Simulation summary

[r²SCAN+rVV10] HgCdTeSe (R3m): E_f = -0.4 eV per atom